First-principles data

Q: What does HSE06 give for As1 K4 P3 Rb8 (space group No. 44)?
A: The ρ is 2.664 g/cc, the mean nearest-neighbour (NN) spacing is 3.451 Å, the lattice parameter a is 5.809 Å, the b is 21.46 Å, the lattice constant c is 10.08 Å and the average distance between As and its 11 nearest neighbours is 3.662 Å.

Task: estimate the HSE06 result for a neutral copper vacancy (next to 2 Au, 6 Cu and 4 Pt) in Au1 Cu5 Pt2 (space group No. 139) (pure-element reservoirs, 32-atom supercell) (remark: doubtful: it includes the strain energy of another functional's geometry).
Answer: formation energy 1.33 eV

Q: What does PET-MAD-S 1.6 (machine-learned potential) give for a (110)-oriented Au1 Mg4 Pd5 surface (space group No. 123) (t_film = 9.1 Å)?
A: The E_surf is 1.20 J/m^2.

Task: estimate the PBEsol result for a substitutional mercury impurity at the zinc site in Ag2 Ba1 Zn2 (space group No. 139) (1/10 substitution).
Answer: average DOS within approximately ±0.4 eV of the Fermi level 0.488 states/eV per atom

Task: estimate the r2SCAN result for a (010)-oriented Al2 Ru3 Ti1 surface (space group No. 65) (t_film = 12.7 Å).
Answer: mean nearest-neighbour (NN) spacing 2.574 Å, slab thickness d between the centres of the outermost atoms 10.52 Å and separation of the closest pair of atoms 2.565 Å

Q: What does rev-vdW-DF2 give for HfSe2 (space group C2/m)?
A: The atomic volume is 25.1 Å3/atom.

Task: estimate the HSE06 result for a (100)-oriented Co8 Fe1 surface (space group No. 139) (t_film = 7.4 Å) (remark: doubtful: the run may have ended in a false, metastable or unconverged electronic or spin state).
Answer: magnetization M 2.00 μ_B/atom

Q: What does PBEsol+SOC give for F6 Ni1 Sn2 (space group No. 147)?
A: The magnetization M is 0.22 μ_B/atom.

Task: estimate the PBEsol+DMFT result for a neutral boron vacancy in B2 Fe1 Mn1 Sc1 (space group No. 119) (25-site supercell).
Answer: maximum PM-phase persistent d-shell moment 1.428 Bohr magnetons and highest instantaneous on-site magnetic moment of the d electrons 2.361 Bohr magnetons

Q: What does HSE06 give for a neutral nitrogen vacancy in N2 Na1 Ta1 (space group No. 122) (pure-element reservoirs, 32-atom supercell) (remark: doubtful: it includes the strain energy of another functional's geometry)?
A: The formation energy is 3.89 eV.

Q: What does r2SCAN give for a substitutional platinum impurity at the palladium site (9-fold site) in Pd3 Te2 (space group No. 63) (x_Pt = 16.7%)?
A: The lattice parameter a is 3.906 Å, the b is 12.72 Å, the lattice constant c is 7.992 Å, the doped-site bond distance d_avg, averaged over the 9 nearest neighbours is 2.854 Å and the relative change in volume per atom is 0.105 %.

Q: What does r2SCAN give for ordered LaP0.25Sb0.75 (space group No. 65)?
A: The formation enthalpy is -1.58 eV atom⁻¹.